We ran PBEsol+U on O4TiV (I-4m2) (+2% (110) biaxial strain, out-of-plane dimension fixed) and found that its mean density of states in a window of roughly ±0.2 eV centred on E_F is 0.579 states/eV per atom, its spin polarisation near the Fermi level is 100 % and its max. atomic spin moment m_s is 1.134 μ_B.

When CoPtGeSi (P21) is calculated with DFT (LDA), the mean density of states in a window of roughly ±0.2 eV centred on E_F is 0.402 states/eV per atom.

We ran DFT-r2SCAN on CoGe2Ni3Si2 (Pm) (+1.5% [001] uniaxial strain, lateral dimensions fixed) and found that its mean density of states in a window of roughly ±0.2 eV centred on E_F is 0.291 states/eV per atom.

When Cu3Li (I4/mmm) is calculated with DFT-PBE, the mean density of states in a window of roughly ±0.2 eV centred on E_F is 0.310 states/eV per atom and the average electron speed at the Fermi level is 8.879 10⁵ m/s.

When ReTe4W (P-6m2) (external pressure of 1 GPa) is calculated with rSCAN (remark: doubtful: the cells may be in different spin or electronic states, so their differences needn't come from the stated change), the mean density of states in a window of roughly ±0.2 eV centred on E_F is 0.297 states/eV per atom.

We ran DFT-PBEsol on Au2CuSn (C2/m) (external pressure of 0.5 GPa) and found that its mean density of states in a window of roughly ±0.2 eV centred on E_F is 0.274 states/eV per atom and its average electron speed at the Fermi level is 9.123 10⁵ m/s.

We ran DFT-r2SCAN on AlAsBN (P3m1) and found that its mean density of states in a window of roughly ±0.2 eV centred on E_F is 0.134 states/eV per atom.

We ran SCAN on Al2Mn6Pt (P-62m) (external pressure of 15 GPa) (remark: doubtful) and found that its mean density of states in a window of roughly ±0.2 eV centred on E_F is 0.988 states/eV per atom.

When alpha-moly disilicide ([001] axis strained uniaxially by +2.4%) is calculated with TPSS, the mean density of states in a window of roughly ±0.2 eV centred on E_F is 0.103 states/eV per atom, the E_strain is 10.79 meV atom⁻¹ and the uniaxial tensile stress (negative in compression) is 10.73 GPa.

When an isolated sheet of vanadium(IV) sulfide (uniaxial strain of +1.5% in the sheet plane, transverse to the shortest primitive vector) is calculated with DFT-r2SCAN, the mean density of states in a window of roughly ±0.2 eV centred on E_F is 0.795 states/eV per atom, the E_strain is 2.017 meV atom⁻¹ and the uniaxial stress (tension positive) is 1.376 N/m.

When MoNb2N3 (P-3m1) is calculated with DFT-PBEsol, the mean density of states in a window of roughly ±0.2 eV centred on E_F is 0.544 states/eV per atom.

When CGeSi2 (Cm) ([010]–[001] shear strain: +1.2%) is calculated with GFN1-xTB (tight binding), the mean density of states in a window of roughly ±0.2 eV centred on E_F is 0.051 states/eV per atom, the E_strain is 0.509 meV atom⁻¹ and the stress in shear is 0.835 GPa.

We ran TPSS on AlRh4SbZr2 (R-3m) and found that its mean density of states in a window of roughly ±0.2 eV centred on E_F is 0.408 states/eV per atom.

We ran DFT-PBEsol on cubic Laves phase LaAl2 (Fd-3m) and found that its mean density of states in a window of roughly ±0.2 eV centred on E_F is 0.642 states/eV per atom, its Drude plasma energy ħω_p averaged over directions is 3.732 eV and its directionally averaged resistivity–mean free path product is 15.62 10⁻¹⁶ Ω m².

We ran WC on CPbSc3 (Pm-3m) and found that its mean density of states in a window of roughly ±0.2 eV centred on E_F is 0.524 states/eV per atom.

When HfN2W (P-6m2) ([0001] axis strained uniaxially by +2.4%) is calculated with revTPSS, the mean density of states in a window of roughly ±0.2 eV centred on E_F is 0.124 states/eV per atom.

We ran r²SCAN+rVV10 on CdGe2O5Sn (P3m1) and found that its mean density of states in a window of roughly ±0.2 eV centred on E_F is 0.077 states/eV per atom.

When SiTa (Cmmm) is calculated with rSCAN, the mean density of states in a window of roughly ±0.2 eV centred on E_F is 0.414 states/eV per atom and the average electron speed at the Fermi level is 8.330 10⁵ m/s.

When Mo4S3 (R-3m) (keeping the Mo4Se3 lattice) is calculated with r²SCAN+rVV10, the mean density of states in a window of roughly ±0.2 eV centred on E_F is 0.532 states/eV per atom.

We ran r²SCAN+D3(BJ) on InGa2N2As (P3m1) (at 6 GPa) and found that its mean density of states in a window of roughly ±0.2 eV centred on E_F is 0.144 states/eV per atom.

When B2 TiRu (Pm-3m) (-2.4% uniaxial strain along [110]) is calculated with DFT-PBE, the mean density of states in a window of roughly ±0.2 eV centred on E_F is 0.257 states/eV per atom, the average electron speed at the Fermi level is 7.087 10⁵ m/s, the E_strain is 7.037 meV atom⁻¹ and the uniaxial tensile stress (negative in compression) is -6.205 GPa.

We ran PBE+rVV10L+U on AsBiO6Pb2 (P4/mmm) and found that its mean density of states in a window of roughly ±0.2 eV centred on E_F is 0.163 states/eV per atom.

We ran DFT-PBEsol on BiNiTm (F-43m) and found that its mean density of states in a window of roughly ±0.2 eV centred on E_F is 3.256 states/eV per atom, its average electron speed at the Fermi level is 0.656 10⁵ m/s, its spin polarisation near the Fermi level is -88.19 % and its max. atomic spin moment m_s is 1.462 μ_B.

When S2Se2VW (P3m1) (keeping the TaWS2Se2 lattice) is calculated with PBE+D3(BJ), the mean density of states in a window of roughly ±0.2 eV centred on E_F is 0.284 states/eV per atom, the spin polarisation near the Fermi level is -48.68 % and the max. atomic spin moment m_s is 0.784 μ_B.

When CrN2Nb2W (P4mm) is calculated with DFT-PBE, the mean density of states in a window of roughly ±0.2 eV centred on E_F is 0.327 states/eV per atom.

We ran DFT-PBEsol on AlBi2O6Ru (C2/m) (external pressure of 3 GPa) (remark: doubtful) and found that its mean density of states in a window of roughly ±0.2 eV centred on E_F is 0.340 states/eV per atom, its spin polarisation near the Fermi level is -18.06 % and its max. atomic spin moment m_s is 0.518 μ_B.

We ran PBE+D3(BJ) on Ag2InMg (Fm-3m) and found that its mean density of states in a window of roughly ±0.2 eV centred on E_F is 0.213 states/eV per atom and its average electron speed at the Fermi level is 13.95 10⁵ m/s.

We ran DFT (LDA) on Ga2Pd2Sm (I4/mmm) (+2% (110) biaxial strain, out-of-plane dimension fixed) and found that its mean density of states in a window of roughly ±0.2 eV centred on E_F is 2.473 states/eV per atom, its spin polarisation near the Fermi level is 78.06 %, its max. atomic spin moment m_s is 5.472 μ_B, its E_strain is 9.864 meV atom⁻¹ and its direction-averaged in-plane stress σ_ip (positive for tension) is 4.197 GPa.

We ran WC on nickel monocarbide (Fm-3m) and found that its mean density of states in a window of roughly ±0.2 eV centred on E_F is 0.672 states/eV per atom.

We ran PW91+U on Cl3NNi3 (Pm-3m) and found that its mean density of states in a window of roughly ±0.2 eV centred on E_F is 0.646 states/eV per atom.

When Ta2Nb3C5 (R-3m) (+1% biaxial strain in the (0001) plane, other dimensions held) is calculated with DFT (LDA), the mean density of states in a window of roughly ±0.2 eV centred on E_F is 0.383 states/eV per atom.

When HfSnTe4 (P4/mmm) (at 1 GPa) is calculated with DFT-PBE, the mean density of states in a window of roughly ±0.2 eV centred on E_F is 0.612 states/eV per atom.